At the PBEsol on HSE06 geometries level, the complex formed by a Zn antisite on the Ga site and a Sn substitutional on In in InGaZnO4 (IGZO) [P2/m] (Ga and Zn ordered in rows, charge +1, spin 1/2, on the In site with 6 O at a mean 2.19 Å, about Cs symmetry, nucleus: In with 6 O at 2.15 to 2.25 Å, 3.14 Å from the atom with the most spin) (remark: not a gapped ground state in this method; the isotropic part lacks core polarization) shows a Fermi contact hyperfine parameter a of ¹¹⁵In of -25.1 MHz and an anisotropic ¹¹⁵In hyperfine interaction constant b (A∥ = a + 2b) of -0.35 MHz. At the DD-PBE0 on HSE06 geometries level, a Li substitutional on In in bixbyite indium oxide [Ia-3] (charge -1, spin 1/2, on the In site with 6 O at a mean 2.19 Å, about C1 symmetry, nucleus: In with 6 O at 2.13 to 2.28 Å, 4.77 Å from the atom with the most spin) (remark: this charge is never the stable one; the isotropic part lacks core polarization) shows a Fermi contact hyperfine parameter a of ¹¹⁵In of -35.8 MHz and an anisotropic ¹¹⁵In hyperfine interaction constant b (A∥ = a + 2b) of 1.62 MHz.